Calculated properties

crystal; case; theory; remark; result
reaction MoCp2Cl2* → MoCp2Cl* + Cl* on Mo(110) precovered with 3.4 C2H5 per nm²; 1.75 nm² cell; harmonic transition-state theory on rev-vdW-DF2; "this method missed its lab check on clean surfaces' barriers; any barrier to entering the layer is left out; may be too fast, as any rise to the separated fragments isn't counted"; log10 of the reactive sticking probability at 300 °C, assuming no blocking by the layer 0.0
SiH3CH3_ad → CH3_ad + SiH3_ad on Ta-precovered TaSi2(10-12) (Si-term., 17.7 Ta_ad/nm²); 1.53 nm² cell; harmonic transition-state theory on r2SCAN+rVV10//rev-vdW-DF2; "the same calculation in rev-vdW-DF2 missed its lab check on clean surfaces' barriers; the layer has a lower arrangement that the search missed; the barrier may be too high, as the path starts above the reactants' lowest state"; log10 of the probability of reaction per surface impingement from the gas at 300 °C 0.0
reaction Al(iPr-amd)(CH3)2* → Al(CH3)2* + iPr-amd* on Cu(111); iPr-amd: N,N'-diisopropylacetamidinate; harmonic transition-state theory on r2SCAN+rVV10//rev-vdW-DF2; the same calculation in rev-vdW-DF2 missed its lab check on barriers; log10 of the probability of reaction per surface impingement from the gas at 300 °C -2.4
HCOOH(ads) → COOH(ads) + H(ads) on Ru(0001) with 1.3 nm⁻² of preadsorbed 2,4-dimethylpentadienyl; 1.59 nm² cell, dmpd: 2,4-dimethylpentadienyl; harmonic transition-state theory on r2SCAN+rVV10//rev-vdW-DF2; "the same calculation in rev-vdW-DF2 missed its lab check on clean surfaces' barriers; the saddle has no imaginary mode on a rigid slab; any barrier to entering the layer is left out"; log10 of the reactive sticking probability at 300 °C, assuming no blocking by the layer 0.0
SiH2I2* dissociation to SiH2I* + I* on the (111) face of Si-terminated CoSi2 carrying 1.8 PF3 per nm²; 1.12 nm² cell; harmonic transition-state theory on rev-vdW-DF2; "this method missed its lab check on clean surfaces' barriers; any barrier to entering the layer is left out"; log10 of the reactive sticking probability at 300 °C, assuming no blocking by the layer -3.8
hydrogen loss from adsorbed CH3CH2OH (CH3CH2OH* → CH3CH2O* + H*) on the Rh(111) slab carrying 1.9 preadsorbed C5H4Me groups per nm²; 1.57 nm² cell; harmonic transition-state theory on rev-vdW-DF2; "this method missed its lab check on clean surfaces' barriers; any barrier to entering the layer is left out"; log10 of the reactive sticking probability at 300 °C, assuming no blocking by the layer -2.3
bond scission step NH3* → NH2* + H* on the Al/Co-terminated (110) facet of CoAl at an initial coverage of 3.3 I* per nm²; 0.91 nm² cell; harmonic transition-state theory on r2SCAN+rVV10//rev-vdW-DF2; "the same calculation in rev-vdW-DF2 missed its lab check on clean surfaces' barriers; any barrier to entering the layer is left out; the slab's lower magnetic state isn't used"; log10 of the reactive sticking probability at 300 °C, assuming no blocking by the layer -0.2
reaction SiH3N(CH3)2* → N(CH3)2* + SiH3* on Si-terminated IrSi(011) (axes b < a < c) precovered with 19.1 Ir per nm²; 1.57 nm² cell; harmonic transition-state theory on r2SCAN+rVV10//rev-vdW-DF2; "the same calculation in rev-vdW-DF2 missed its lab check on clean surfaces' barriers; only an estimate, as no saddle converged; may be too fast, as any rise to the separated fragments isn't counted; a reactant or product has no intact minimum; further bonds break past the saddle"; log10 of the probability of reaction per surface impingement from the gas at 300 °C 0.0
F transfer to the surface (WO2F2* → WO2F* + F*) on the Si-terminated (112) slab of tetragonal WSi2 with a preadsorbed O layer of 4.8 atoms nm⁻²; 1.24 nm² cell; harmonic transition-state theory on optB88-vdW//rev-vdW-DF2; "the same calculation in rev-vdW-DF2 missed its lab check on clean surfaces' barriers; the barrier may be too high, as the path starts above the reactants' lowest state; the saddle has no imaginary mode on a rigid slab; the surface itself rearranges; any barrier to entering the layer is left out"; log10 of the reactive sticking probability at 300 °C, assuming no blocking by the layer 0.0
reaction IrCp(CO)2* → Ir(cyclo[CCHCHCHCH])(CO)2* + H* on Ir(211) precovered with 5.5 H per nm²; 1.82 nm² cell; harmonic transition-state theory on r2SCAN+rVV10//rev-vdW-DF2; "the same calculation in rev-vdW-DF2 missed its lab check on clean surfaces' barriers; may be too fast, as any rise to the separated fragments isn't counted"; log10 of the reactive sticking probability at 300 °C, assuming no blocking by the layer 0.0
AlH(CH3)2* → Al(CH3)2* + H* on Al/Ni-terminated NiAl(110) with 3.7 Cp/nm² preadsorbed; 1.64 nm² cell; harmonic transition-state theory on rev-vdW-DF2; "this method missed its lab check on clean surfaces' barriers; the layer rearranges into a higher form than its reference, and a lower one may exist; any barrier to entering the layer is left out"; log10 of the reactive sticking probability at 300 °C, assuming no blocking by the layer 0.0
Al(CH3)3_ad → Al(CH3)2_ad + CH3_ad on Ti-precovered Al3Ti(110) (Al-term., 17.9 Ti_ad/nm²); 1.4 nm² cell; harmonic transition-state theory on optB88-vdW//rev-vdW-DF2; "the same calculation in rev-vdW-DF2 missed its lab check on clean surfaces' barriers; the surface itself rearranges; the program warned about an electronic state; no saddle was found on the path"; log10 of the probability of reaction per surface impingement from the gas at 300 °C 0.0
the reaction SiH2I2* → SiHI2* + H* on Si-terminated PtSi(011) (axes b < a < c) precovered with 3.8 CH3 per nm²; 1.58 nm² cell; harmonic transition-state theory on optB88-vdW//rev-vdW-DF2; "the same calculation in rev-vdW-DF2 missed its lab check on clean surfaces' barriers; any barrier to entering the layer is left out"; log10 of the reactive sticking probability at 300 °C, assuming no blocking by the layer -0.8
the reaction Cu(P(CH3)3)(acac)* → Cu(CH3C(O)CHC(CH2)O)(P(CH3)3)* + H* on Al-terminated θ-CuAl2(001) precovered with 21.9 Cu per nm²; 1.83 nm² cell, acac: acetylacetonate; harmonic transition-state theory on optB88-vdW//rev-vdW-DF2; "the same calculation in rev-vdW-DF2 missed its lab check on clean surfaces' barriers; the surface itself rearranges; counts from the reactant's rearranged layer; the top may be too high, as its layer is in a higher form than the reactant's; the layer is metastable; may be too fast, as any rise to the separated fragments isn't counted"; log10 of the probability of reaction per surface impingement from the gas at 300 °C 0.0
SiH4* → SiH3* + H* step on a CoSi(100) slab with Co/Si termination and 3.2 Me-amd per nm² already adsorbed; 1.56 nm² cell, Me-amd: N,N'-dimethylacetamidinate; harmonic transition-state theory on rev-vdW-DF2; "this method missed its lab check on clean surfaces' barriers; the layer has a lower arrangement that the search missed"; log10 of the reactive sticking probability at 300 °C, assuming no blocking by the layer 0.0
SiH2I2* → SiHI2* + H* on Ru/Si-terminated RuSi(110) (CsCl-type) with 5.1 I per nm² already adsorbed; 0.97 nm² cell; harmonic transition-state theory on RPBE//rev-vdW-DF2; -; log10 of the reactive sticking probability at 300 °C, assuming no blocking by the layer -20.8